First-principles data

| Compound | Symmetry | System | Method | Result |
|---|---|---|---|---|
| Sc4Ge2O | I4/mmm | (100) surface, 8.3 Å film | DFT (PBEsol) | DOS near E$_{F}$ (about ±0.2 eV) 1.036 states/eV per atom |
| Cr6AlP | Pm-3 | Bi substituting for P, 1 in 4 | DFT (PBEsol) | substitutional energy 4.46 eV |